DFT results

In(C$_2$H$_6$O$_2$)(H$_2$O)$_5$³⁺ (aq), octahedral, singlet, ligand bound by 1 alcohol OH, protonated at alcohol O and coordinated alcohol O; ligand, in any protonation state: ethylene glycol by B3LYP-D4/C-PCM with 12 explicit outer waters (remark: a species may have a lower form) -> mean bond length from In to the ligand's alcohol OH 2.220 Å, In–water bond distance (avg.) 2.197 Å, number of hydrogen bonds donated to outer-sphere water molecules 10, number of HOH···solute hydrogen bonds from the outer waters 2